{"formula": "WPt3", "sg": "No. 139", "xc": "r2SCAN", "imaginary part of the interband dielectric function at 0.5 eV": 43, "imaginary part of the interband dielectric function at 0.75 eV": 34, "imaginary part of the interband dielectric function at 1 eV": 41, "imaginary part of the interband dielectric function at 1.25 eV": 33, "imaginary part of the interband dielectric function at 1.5 eV": 29, "imaginary part of the interband dielectric function at 2 eV": 28}
{"formula": "CaMnOS", "sg": "No. 36", "xc": "r2SCAN", "c-axis hole effective mass [m_0]": 1.5, "effective hole mass parallel to a [m_0]": 6.6, "m*_h,b [m_0]": 11}
{"formula": "Ni3Pt2Al4", "sg": "No. 12", "xc": "r2SCAN", "Fermi-level density of states [per eV per atom]": 0.30}
{"formula": "Hf6IrSb2", "sg": "No. 189", "xc": "r2SCAN", "Hf 5d PDOS at E_F (states/eV/Hf atom)": 0.62, "Ir 5d PDOS at E_F (states/eV/Ir atom)": 0.28, "Sb 5s PDOS at E_F (states/eV/Sb atom)": 0.005, "Sb 5p PDOS at E_F (states/eV/Sb atom)": 0.044}
{"formula": "Y2Cu2B2CN", "sg": "No. 99", "xc": "r2SCAN", "unscreened intraband plasma energy [eV]": 3.78, "lowest unscreened intraband plasma energy over electric-field directions [eV]": 2.74, "lowest-energy plasmon [eV]": 17.22, "Q_LSP (−ε′/ε″) at 633 nm": 0.66, "solar absorptance α_s (opaque) [%]": 46, "visible transmittance T_vis at a film thickness of 10 nm [%]": 46}
{"formula": "SrMg3Zn", "sg": "P21/m", "xc": "r2SCAN", "cell volume per atom [Å³/atom]": 25.8}
{"formula": "ZnFeSnO4", "sg": "No. 74", "xc": "r2SCAN+U shifted to the HSE06 gap", "calculated energy difference ΔE (absorption onset minus band gap) [eV]": 1.82, "photon energy at which the direct absorption coefficient reaches 10 μm⁻¹ [eV]": 3.86, "direct absorption coefficient at 589 nm [per μm]": 0.52, "ideal solar cell efficiency η (thickness L = 0.5 μm, direct absorption) [%]": 8.4}
{"formula": "ScPdSi", "sg": "No. 62", "xc": "r2SCAN", "elastic constant C11 [GPa]": 215, "elastic constant C12 [GPa]": 73.1, "elastic constant C13 [GPa]": 86.3, "elastic constant C22 [GPa]": 175, "elastic constant C23 [GPa]": 154, "elastic constant C33 [GPa]": 224}
{"formula": "Ba3AgZn2", "sg": "No. 123", "xc": "r2SCAN", "imaginary part of the interband dielectric function at 3 eV": 4.7, "imaginary part of the interband dielectric function at 5 eV": 3.7}
{"formula": "ZnIn2Te2S2", "sg": "No. 1", "xc": "r2SCAN+rVV10", "energy above the convex hull [meV per atom]": 46, "cohesive energy E_c [eV atom⁻¹]": 3.21, "crystallographic density D_x [g cm⁻³]": 5.12, "ΔE_f with SOC [eV atom⁻¹]": -0.615}
{"formula": "SrNi3", "sg": "Pmmn", "xc": "r2SCAN", "average Bader volume of Sr [Å3]": 20.3, "average Bader volume of Ni [Å3]": 17.5}
{"formula": "C20H10F2N2O2", "sg": "P21/c", "xc": "r2SCAN+rVV10", "number of electrons in occupied 2p states per C atom": 2.6, "barycentre of the filled part of the C 2p band referenced to the valence band edge E_v [eV]": -5.68, "number of electrons in occupied 1s states per H atom": 0.6, "barycentre of the filled part of the H 1s band referenced to the valence band edge E_v [eV]": -6.82, "number of electrons in occupied 2p states per O atom": 4.6, "barycentre of the filled part of the O 2p band referenced to the valence band edge E_v [eV]": -3.70}
{"formula": "HfPd3Ga2", "sg": "No. 164", "xc": "r2SCAN", "shortest Pd–Ga distance [Å]": 2.48, "shortest Hf–Pd distance [Å]": 2.73}
{"formula": "HgInS", "sg": "No. 12", "xc": "r2SCAN+rVV10", "magnitude of e²qQ/h at the S site [MHz]": 7.01, "S NQR frequency ν_NQR (highest line) [MHz]": 3.51}
{"formula": "Hf2Co3Ni", "sg": "No. 166", "xc": "r2SCAN", "bulk modulus B_0 [GPa]": 177}
{"formula": "RbTlCdSe2", "sg": "C2/m", "xc": "r2SCAN+rVV10", "energy above the convex hull [meV per atom]": 29, "cohesive energy E_c [eV atom⁻¹]": 2.83, "crystallographic density D_x [g cm⁻³]": 5.73, "ΔE_f with SOC [eV atom⁻¹]": -0.831}